First-principles data

Ca4Te3Se (Cmmm, No. 65) by r2SCAN+rVV10 -> bulk modulus B 44 GPa
V10Ge6B (P-31m, No. 162) by DFT (r2SCAN) -> bulk modulus B 172 GPa
SrTi2N3 (Immm, No. 71) by DFT (r2SCAN) -> bulk modulus B 178 GPa
ScZr2AuN (P4/mmm, No. 123) by DFT (r2SCAN) -> bulk modulus B 158 GPa
Sc6P5Se (C2/m, No. 12) by DFT (r2SCAN) -> bulk modulus B 101 GPa
Rb2Li2ThTe4 (C2/m) by r2SCAN+rVV10 -> bulk modulus B 25 GPa
Zr3Ru4Zn (R-3m) by DFT (r2SCAN) -> bulk modulus B 193 GPa
La2CoSnO6 (C2/m, No. 12) by r2SCAN+U -> bulk modulus B 151 GPa
ScNi6As4 (P-6m2, No. 187) by DFT (r2SCAN) -> bulk modulus B 160 GPa
sodium tetraamidogallate (P21/c, No. 14) by r2SCAN+rVV10 -> bulk modulus B 12 GPa
Hf4AlC2 (Cmcm, No. 63) by DFT (r2SCAN) -> bulk modulus B 168 GPa
LaNiRuB2 (I-4m2, No. 119) by DFT (r2SCAN) -> bulk modulus B 133 GPa
Ba3PN (Pmc21, No. 26) by r2SCAN+rVV10 -> bulk modulus B 31 GPa
BaZn2Al2 (I4/mmm, No. 139) by DFT (r2SCAN) -> bulk modulus B 52 GPa
TaNi3Se4 (P-43m, No. 215) by DFT (r2SCAN) -> bulk modulus B 44 GPa
double perovskite Sr2ErRuO6 by DFT (r2SCAN) -> bulk modulus B 155 GPa